Crystal, Space group, System, Method, Remark, Average distance between the defect N atom and 2 neighboring O atoms [Å]
cubic Y2O3, Ia-3, "yttrium-site vacancy paired with a nitrogen substitutional on oxygen, q = +2, point group C1", RPBE at r²SCAN's lattice, -, 1.276
baddeleyite (ZrO2), -, "yttrium substitutional on zirconium paired with a nitrogen substitutional on oxygen, C1-symmetric defect at the 3-fold O site, q = +4", RPBE at r²SCAN's lattice, the structure may be metastable in r2SCAN, 1.276
tetragonal GeO2, -, "nitrogen substitutional on oxygen paired with a gallium substitutional on germanium, q = +4, point group C1", HSE06 at r²SCAN's lattice, -, 1.249